We ran rev-vdW-DF2 on the surface reaction H2(ad) → 2 H(ad) on Ir(111) with coadsorbed NH (7.8 nm⁻²) (surface cell area 1.03 nm²) (remark: this method missed its lab check on clean surfaces' barriers; the layer rearranges into a lower form than its reference; the layer has a lower arrangement that the search missed; the barrier may be too high, as the path starts above the reactants' lowest state; counts from the reactant's rearranged layer; the top may be too high, as its layer is in a higher form than the reactant's; the saddle is mainly another motion than the bond's breaking) and found that its activation barrier relative to the adsorbed reactant is 0.63 eV. We ran DD-PBE0 on HSE06 geometries on a substitutional W impurity at the Ga site in β-gallia (charge +1, spin 1, on the Ga site with 6 O at a mean 2.00 Å, about C1 symmetry, nucleus: W with 6 O at 1.95 to 2.11 Å, part of the defect and with the most spin) and found that its spin density integrated over the atom's Voronoi cell is 1.526 electrons. We ran r²SCAN-D4/SMD//B3LYP-D4 on HCl-induced Ti–O bond scission in Ti(OH)3-OSi(OH)3 (a cluster representing titanium silicate) in water (3 extra explicit H2O, [preassociated etchant] = 1 M, via initial coordination of the entering group to the metal) (remark: this method missed its lab check; includes the metal's uptake of water; the metal may hold too few waters; forms with a further bridge, which can be much lower, were left out) and found that its ΔG of the reactant complex vs. separated reactants (25 °C) is -32.1 kJ mol⁻¹, its free energy of the hydrogen-transfer transition state TS2 with respect to the isolated reactants at 25 °C is 6.5 kJ mol⁻¹, its ΔG(IM2) relative to isolated reactants (bond unbroken, new metal-bound group other than H₂O, T = 25 °C) is 4.7 kJ mol⁻¹ and its Gibbs free energy of the product complex relative to the separated reactants at 25 °C is -2.6 kJ mol⁻¹. We ran HSE06-D3(BJ)//r²SCAN+rVV10 with a ωB97M-V cluster correction on the reaction Si-O-H* + Ti(OMe)4 → Si-O-Ti(OMe)3* + MeOH (next cycle's ligand exchange; following O-H* + SiCl4 → O-SiCl3* + HCl and then O-SiCl3* + H2O → O-SiCl2(OH)* + HCl and then O-SiCl2(OH)* + H2O → O-SiCl(OH)2* + HCl and then O-SiCl(OH)2* + H2O → O-Si(OH)3* + HCl; the grafted Si is bonded to one O of the surface) on α-cristobalite SiO2(101) with 4.9 single silanols per nm² (1.63 nm² cell) (remark: not checked against measurements) and found that its initial-state adsorption energy ΔE_ads (negative if energetically favourable) is -1.19 eV, its overall reaction energy ΔE (isolated reactants → isolated products) is -0.69 eV, its energy of reaction with all products still adsorbed, relative to the isolated reactants is -1.44 eV and its gaseous product desorption energy is 0.75 eV. We ran r²SCAN+rVV10 on the band of the O-H stretch of weakly hydrogen-bonded OH bonded to two Al (mixed with the O-H stretch of hydrogen-bonded OH bonded to two Al; one mode per cell) at the reacting site after the step O-H* + SiH2Cl2 → O-SiH2Cl* + HCl on OH-terminated α-Al2O3(0001) with 15.3 bridging OH nm⁻² (cell area 1.4 nm²) (remark: not checked against measurements; the product may have lower forms) and found that its IR intensity per cell with the field normal to the surface is 120 km/mol. We ran r²SCAN on r²SCAN+rVV10 geometries on a C atom (in C9H17N2Zr; bonded to H, 2 C and Zr; one of 5 alike) of the adsorbed product of the step O-H* + ZrCp(NMe2)3 → O-Zr(C5H5)(NMe2)2* + HNMe2 on hydroxyl-terminated wurtzite ZnO(0001) with bridging OH at a surface density of 5.6 nm⁻² (θ = 0.92 nm⁻²) (remark: the slab has an unscreened polarization field; the product may have lower forms) and found that its ground-state partial charge on C from Bader analysis is -0.17 e, its QTAIM charge of C in the presence of the core hole, including the hole's charge is -1.27 e, its Bader electron gain ΔN of the adsorbate in response to core ionization (overestimates the transferred charge) is 0.23 and its range of initial-state C 1s core-level shifts among like atoms (max − min) is 0.10 eV. We ran HSE06 on r²SCAN geometries on an O atom (bonded to 3 Zn; 3.39 Å from the defect) at an O vacancy holding one H (charge +1; as H on metal; the missing O was bonded to 2 Ga and 1 Zn; nearest metals Ga at 1.8 Å, Ga at 1.8 Å, Zn at 2.6 Å, Zn at 3.2 Å and Ga at 3.4 Å) in non-crystalline In–Ga–Zn oxide with [In]:[Ga]:[Zn] = 1:3:6 (remark: such values missed their lab check; a learned potential made the glass) and found that its ¹⁷O quadrupole coupling constant (C_Q) is 4.17 MHz. When an O atom (bonded to 1 In and 2 Ga; 3.43 Å from the defect) at interstitial H (charge -1; as a hydroxyl; nearest metals Ga at 2.5 Å, Ga at 2.6 Å, In at 2.8 Å, Ga at 2.8 Å and Ga at 3.6 Å) in non-crystalline In–Ga–Zn oxide with [In]:[Ga]:[Zn] = 1:4:1 is calculated with r2SCAN meta-GGA (remark: such values missed their lab check; a learned potential made the glass; metals trap two of the electrons, and in HSE06 such forms are almost never as stable as charge +1), the ¹⁷O quadrupole coupling constant (C_Q) is 5.38 MHz and the electric-field-gradient (EFG) asymmetry η is 0.19.